rigid-ion Morse (force field) run on trigonal Mg2ZnO3 (P-3m1), -2% biaxial strain in the (0001) plane finished: wavenumber of the lowest-lying optical phonon at the Brillouin zone centre (negative if imaginary) = 167.1 cm^-1
r2SCAN run on tetragonal Al3Sn (I4/mmm) (remark: doubtful: it relaxed to a cell whose proportions differ from the given one's by over 8%) finished: wavenumber of the lowest-lying optical phonon at the Brillouin zone centre (negative if imaginary) = 81.88 cm^-1
r2SCAN run on Ga3AsP2O12 (C2), +0.8% biaxial strain in the (100) plane finished: wavenumber of the lowest-lying optical phonon at the Brillouin zone centre (negative if imaginary) = 48.85 cm^-1, ε∞ (isotropic average) = 2.691, direction-averaged n(0) = 1.641
PBE run on tetragonal K3NbO8 (I-42m) finished: wavenumber of the lowest-lying optical phonon at the Brillouin zone centre (negative if imaginary) = 28.77 cm^-1, ε∞ (isotropic average) = 2.681, direction-averaged n(0) = 1.637, Δn (ne − no) = -0.007
Tersoff (force field) run on rhombohedral ordered Ge0.7Si0.3 (R3m) finished: wavenumber of the lowest-lying optical phonon at the Brillouin zone centre (negative if imaginary) = 61.92 cm^-1
PBEsol run on tetragonal ordered Mg0.5Cd0.5Te (P4/mmm), -1.5% uniaxial strain along [001], other dimensions held finished: wavenumber of the lowest-lying optical phonon at the Brillouin zone centre (negative if imaginary) = 26.14 cm^-1
PET-OMat-S (machine-learned potential) run on monoclinic GeSi3C3Sn (Pm) finished: wavenumber of the lowest-lying optical phonon at the Brillouin zone centre (negative if imaginary) = 96.75 cm^-1
PBEsol run on cubic NaTl2Bi (Fm-3m) (remark: doubtful: differences from other cells or methods may come from unequal k-meshes, smearings or other settings) finished: wavenumber of the lowest-lying optical phonon at the Brillouin zone centre (negative if imaginary) = 64.72 cm^-1
r2SCAN run on AlB2-type HfB2, -1.6% uniaxial strain along [0001] finished: wavenumber of the lowest-lying optical phonon at the Brillouin zone centre (negative if imaginary) = 459.1 cm^-1
PBE run on zinc-blende Si0.5Ge0.5, +1.6% biaxial strain in the (110) plane finished: wavenumber of the lowest-lying optical phonon at the Brillouin zone centre (negative if imaginary) = 382.9 cm^-1
r2SCAN run on calcite-type AlBO3 (R-3c), +3% biaxial strain in the (0001) plane finished: wavenumber of the lowest-lying optical phonon at the Brillouin zone centre (negative if imaginary) = 312.1 cm^-1, ε∞ (isotropic average) = 3.076, direction-averaged n(0) = 1.754, Δn (ne − no) = -0.097
PET-OMAD-S (machine-learned potential) run on tetragonal ordered Ge0.25Si0.75 (P-4m2) finished: wavenumber of the lowest-lying optical phonon at the Brillouin zone centre (negative if imaginary) = 114.1 cm^-1
MACE-MPA-0 (machine-learned potential) run on Ga3PAs2 (Cm), +1% uniaxial strain along [010] finished: wavenumber of the lowest-lying optical phonon at the Brillouin zone centre (negative if imaginary) = 68.80 cm^-1
r2SCAN run on tetragonal NaAlH4 (I4_1/a) finished: wavenumber of the lowest-lying optical phonon at the Brillouin zone centre (negative if imaginary) = 130.5 cm^-1
MACE-MPA-0 (machine-learned potential) run on FeSe, ultrathin sheet, +1.5% biaxial strain in its plane finished: wavenumber of the lowest-lying optical phonon at the Brillouin zone centre (negative if imaginary) = 103.3 cm^-1
r2SCAN run on rhombohedral ordered In0.75Ga0.25As (R3m), -0.8% biaxial strain in the (0001) plane finished: wavenumber of the lowest-lying optical phonon at the Brillouin zone centre (negative if imaginary) = 37.44 cm^-1
LDA run on monoclinic GeSiS2Se2 (C2), +1% uniaxial strain along [001], other dimensions held finished: wavenumber of the lowest-lying optical phonon at the Brillouin zone centre (negative if imaginary) = 58.88 cm^-1, ε∞ (isotropic average) = 7.087, direction-averaged n(0) = 2.662
PBEsol run on 2H delafossite CuGaO2, +1% biaxial strain in the (0001) plane finished: wavenumber of the lowest-lying optical phonon at the Brillouin zone centre (negative if imaginary) = 51.79 cm^-1
SevenNet-l3i5 (machine-learned potential) run on tetragonal WGeSi (I4mm), +0.75% biaxial strain in the (001) plane finished: wavenumber of the lowest-lying optical phonon at the Brillouin zone centre (negative if imaginary) = 151.2 cm^-1
PBEsol run on cubic perovskite BaZrO3, on the lattice of PbZrO3 finished: wavenumber of the lowest-lying optical phonon at the Brillouin zone centre (negative if imaginary) = 101.2 cm^-1, ε∞ (isotropic average) = 4.937, direction-averaged n(0) = 2.222, Δn (ne − no) = 0.000; vs experiment: unstrained BaZrO3 (Pm-3m): electronic permittivity = 4
PBE run on InGaAlAs3 (P3m1) finished: wavenumber of the lowest-lying optical phonon at the Brillouin zone centre (negative if imaginary) = 50.24 cm^-1
r2SCAN run on SnPbSe2 (R-3m) finished: wavenumber of the lowest-lying optical phonon at the Brillouin zone centre (negative if imaginary) = -31.28 cm^-1
PET-MAD-S 1.6 (machine-learned potential) run on orthorhombic ordered InP0.25Sb0.75 (Pmm2) finished: wavenumber of the lowest-lying optical phonon at the Brillouin zone centre (negative if imaginary) = 42.70 cm^-1
PW91 run on zinc-blende AlN, +2% biaxial strain in the (111) plane finished: wavenumber of the lowest-lying optical phonon at the Brillouin zone centre (negative if imaginary) = 599.6 cm^-1, ε∞ (isotropic average) = 4.661, direction-averaged n(0) = 2.159, Δn (ne − no) = -0.022; vs experiment: unstrained AlN (P63mc): refractive index = 2.15 (infrared); unstrained AlN (zinc blende, F-43m): electronic permittivity = 4.2
Stillinger-Weber (force field) run on wurtzite ZnS (P6_3mc), -2% biaxial strain in the (0001) plane finished: wavenumber of the lowest-lying optical phonon at the Brillouin zone centre (negative if imaginary) = 85.89 cm^-1
PBEsol run on hexagonal ZnPb (P-6m2) finished: wavenumber of the lowest-lying optical phonon at the Brillouin zone centre (negative if imaginary) = 70.05 cm^-1
PBEsol run on cubic Ge2ZrTiO6 (Fm-3m) finished: wavenumber of the lowest-lying optical phonon at the Brillouin zone centre (negative if imaginary) = -258.6 cm^-1, ε∞ (isotropic average) = 9.100, direction-averaged n(0) = 3.017, Δn (ne − no) = 0.000
SevenNet-l3i5 (machine-learned potential) run on orthorhombic Ba2Nb2O7 (Cmc2_1) finished: wavenumber of the lowest-lying optical phonon at the Brillouin zone centre (negative if imaginary) = 18.48 cm^-1
rigid-ion Morse (force field) run on cubic Mn2SiO4 (Fd-3m) (remark: not the ground state) finished: wavenumber of the lowest-lying optical phonon at the Brillouin zone centre (negative if imaginary) = 138.2 cm^-1
PBE run on ZrS2, ultrathin sheet finished: wavenumber of the lowest-lying optical phonon at the Brillouin zone centre (negative if imaginary) = 146.8 cm^-1
PET-MAD-S 1.6 (machine-learned potential) run on monoclinic CsRbGe2Cl6 (Pm) finished: wavenumber of the lowest-lying optical phonon at the Brillouin zone centre (negative if imaginary) = 18.74 cm^-1
LDA run on ordered Hf0.5Zr0.5Se2, ultrathin sheet finished: wavenumber of the lowest-lying optical phonon at the Brillouin zone centre (negative if imaginary) = 24.76 cm^-1